Computed values

We ran r²SCAN on Ni2PtCu2Al5 in P3m1 and found that its theoretical density is 6.76 g/cc, its formation energy with respect to competing phases is 94 meV per atom, its cohesive energy (E_coh) is 4.62 eV/atom and its Fermi-level density of states is 0.29 per eV per atom. We ran r²SCAN on ThBe4N4 in Cmmm and found that its theoretical density is 6.24 g/cc and its cohesive energy (E_coh) is 5.81 eV/atom. We ran r²SCAN on Ni2CuZn in P4/mmm and found that its theoretical density is 9.09 g/cc, its formation energy with respect to competing phases is 28 meV per atom, its cohesive energy (E_coh) is 3.77 eV/atom and its Fermi-level density of states is 0.62 per eV per atom. When AlBeAgTe3 in Cc (spin-paired calculation) is calculated with r2SCAN+rVV10, the theoretical density is 5.30 g/cc and the cohesive energy (E_coh) is 3.42 eV/atom. When La3NTe in P63/mmc is calculated with r2SCAN+rVV10, the theoretical density is 7.34 g/cc, the formation energy with respect to competing phases is 98 meV per atom, the cohesive energy (E_coh) is 5.30 eV/atom and the Fermi-level density of states is 0.52 per eV per atom. When TiWO10P2 in P4/n is calculated with r2SCAN+U+rVV10, the theoretical density is 4.80 g/cc and the formation energy with respect to competing phases is 10 meV per atom. When NbFeSb (niobium iron antimonide) in Pnma is calculated with r²SCAN, the theoretical density is 8.70 g/cc, the formation energy with respect to competing phases is 266 meV per atom, the cohesive energy (E_coh) is 4.54 eV/atom and the Fermi-level density of states is 0.72 per eV per atom. When In3Cd2Cu2LiSe8 in Pmm2 is calculated with r2SCAN+rVV10, the theoretical density is 5.42 g/cc, the formation energy with respect to competing phases is 23 meV per atom and the cohesive energy (E_coh) is 3.32 eV/atom. Experiment gives V2O5 (Pmmn) a density of 3.35 g/cm³ (298 K). We ran r2SCAN+D4 on β-divanadium pentoxide and found that its theoretical density is 3.82 g/cc and its formation energy with respect to competing phases is 24 meV per atom. When La23TcO47S in Pm is calculated with r²SCAN, the theoretical density is 6.04 g/cc, the formation energy with respect to competing phases is 170 meV per atom and the cohesive energy (E_coh) is 6.26 eV/atom. We ran r2SCAN+rVV10 on HfBa2Se4 in Cmce and found that its theoretical density is 5.93 g/cc, its formation energy with respect to competing phases is 38 meV per atom and its cohesive energy (E_coh) is 5.18 eV/atom. In experiments on Mg3(PO4)2 (P21/c), the density is 2.76 g/cm³ (farringtonite, calculated X-ray density). We ran r²SCAN on farringtonite magnesium orthophosphate in P21/c and found that its theoretical density is 2.76 g/cc, its formation energy with respect to competing phases is -52 meV per atom and its cohesive energy (E_coh) is 5.52 eV/atom. When VLi7As4 in C2/c is calculated with r2SCAN+rVV10, the theoretical density is 3.13 g/cc, the formation energy with respect to competing phases is -9 meV per atom and the cohesive energy (E_coh) is 3.14 eV/atom. When LuPaO4 in R-3m is calculated with r²SCAN, the theoretical density is 10.27 g/cc, the formation energy with respect to competing phases is 18 meV per atom and the cohesive energy (E_coh) is 7.64 eV/atom. We ran r²SCAN on Pt24Fe7 in Pm-3m and found that its theoretical density is 18.15 g/cc, its cohesive energy (E_coh) is 5.71 eV/atom and its Fermi-level density of states is 0.738 per eV per atom. When Be3ReO3HN2 in Pm is calculated with r2SCAN+rVV10, the theoretical density is 6.30 g/cc, the formation energy with respect to competing phases is 29 meV per atom and the cohesive energy (E_coh) is 5.91 eV/atom. We ran GGA-PBEsol on AuMnTe4 in P2/m and found that its theoretical density is 8.28 g/cc, its formation energy with respect to competing phases is 31 meV per atom and its Fermi-level density of states is 0.56 per eV per atom. When V6LuS8 in P2/m is calculated with r²SCAN, the theoretical density is 4.70 g/cc, the formation energy with respect to competing phases is 38 meV per atom and the cohesive energy (E_coh) is 5.18 eV/atom. When Zr2RbOTe2 in Amm2 is calculated with r2SCAN+rVV10, the theoretical density is 5.29 g/cc, the formation energy with respect to competing phases is 73 meV per atom, the cohesive energy (E_coh) is 5.16 eV/atom and the Fermi-level density of states is 0.25 per eV per atom. We ran r²SCAN on MoTiN2 in P-6m2 and found that its theoretical density is 7.26 g/cc, its cohesive energy (E_coh) is 6.14 eV/atom and its Fermi-level density of states is 0.257 per eV per atom. When HfBaSe3 in Pnma is calculated with r2SCAN+rVV10, the theoretical density is 6.79 g/cc, the formation energy with respect to competing phases is -32 meV per atom and the cohesive energy (E_coh) is 5.35 eV/atom. We ran r²SCAN on KPa2ScP4 in R-3m and found that its theoretical density is 5.61 g/cc, its formation energy with respect to competing phases is 166 meV per atom and its cohesive energy (E_coh) is 5.06 eV/atom. When InW4Ta12Se7 in P4mm is calculated with r2SCAN+rVV10, the theoretical density is 13.57 g/cc, the formation energy with respect to competing phases is 102 meV per atom, the cohesive energy (E_coh) is 6.85 eV/atom and the Fermi-level density of states is 0.54 per eV per atom. When Ru8Y3CsGe4Si2As2 in P4mm is calculated with r²SCAN, the theoretical density is 7.36 g/cc, the formation energy with respect to competing phases is 92 meV per atom, the cohesive energy (E_coh) is 5.34 eV/atom and the Fermi-level density of states is 0.51 per eV per atom. When TaTeSe in P-3m1 is calculated with r2SCAN+rVV10, the theoretical density is 8.57 g/cc, the formation energy with respect to competing phases is 26 meV per atom, the cohesive energy (E_coh) is 5.17 eV/atom and the Fermi-level density of states is 0.13 per eV per atom. We ran r2SCAN+rVV10 on Al3Li5Se6Br2 in I-43m and found that its theoretical density is 3.37 g/cc, its formation energy with respect to competing phases is 10 meV per atom and its cohesive energy (E_coh) is 3.77 eV/atom. When Ga3Pt2 in R-3m is calculated with r2SCAN+rVV10, the theoretical density is 13.08 g/cc, the cohesive energy (E_coh) is 4.59 eV/atom and the Fermi-level density of states is 0.279 per eV per atom. We ran r²SCAN on Sn3Ti4CaO12 in P-1 and found that its theoretical density is 4.48 g/cc and its cohesive energy (E_coh) is 5.95 eV/atom. When Sc5SiS4 in I4/m is calculated with r²SCAN, the theoretical density is 3.46 g/cc, the formation energy with respect to competing phases is 2 meV per atom, the cohesive energy (E_coh) is 5.54 eV/atom and the Fermi-level density of states is 0.40 per eV per atom. When NiTi7V7O28P in P1 is calculated with r2SCAN+U, the theoretical density is 3.84 g/cc and the formation energy with respect to competing phases is 83 meV per atom. We ran r²SCAN on NiCa3LiO6 in R-3c and found that its theoretical density is 3.82 g/cc, its formation energy with respect to competing phases is 46 meV per atom, its cohesive energy (E_coh) is 5.00 eV/atom and its Fermi-level density of states is 0.70 per eV per atom. When PtBiO in P4/nmm is calculated with r2SCAN+rVV10, the theoretical density is 12.96 g/cc, the formation energy with respect to competing phases is 273 meV per atom, the cohesive energy (E_coh) is 4.37 eV/atom and the Fermi-level density of states is 0.39 per eV per atom.